Calculated properties

Task: estimate the DFT-r2SCAN result for Ir-193 Moessbauer spectrometry of Ir₅Mg₃Si₂ (P4/mbm, tetragonal).
Answer: mean isomer shift δ with respect to metallic iridium -0.45 mm/s

Q: What does DFT-r2SCAN give for the 193Ir Mössbauer spectrum of La3Ir4Ga2 (C2/m)?
A: The mean isomer shift δ with respect to metallic iridium is 0.89 mm/s.

Task: estimate the DFT-r2SCAN result for Ir-193 Moessbauer spectrometry of Ir₃Ru₂La₈ (C2/m, monoclinic).
Answer: mean isomer shift δ with respect to metallic iridium 3.50 mm/s

Task: estimate the DFT-r2SCAN result for Ir-193 Moessbauer spectrometry of Ir₆HfY₅ (Cmmm, orthorhombic).
Answer: mean isomer shift δ with respect to metallic iridium 1.31 mm/s

Q: What does DFT-r2SCAN give for Ir-193 Moessbauer spectrometry of Ir₄BaSe₈ (C2/m, monoclinic)?
A: The mean isomer shift δ with respect to metallic iridium is -0.72 mm/s.

Task: estimate the DFT-r2SCAN result for Ir-193 Moessbauer spectrometry of AgIr₃Ba₄ (Pm, monoclinic).
Answer: mean isomer shift δ with respect to metallic iridium 2.26 mm/s

Q: What does DFT-r2SCAN give for Ir-193 Moessbauer spectrometry of ZnIr₅Sc₂B₂ (P4/mbm, tetragonal)?
A: The mean isomer shift δ with respect to metallic iridium is -0.14 mm/s.

Task: estimate the DFT-r2SCAN result for Ir-193 Moessbauer spectrometry of Ga₄InIr₃Ca₂ (P4̄m2, tetragonal).
Answer: mean isomer shift δ with respect to metallic iridium 0.70 mm/s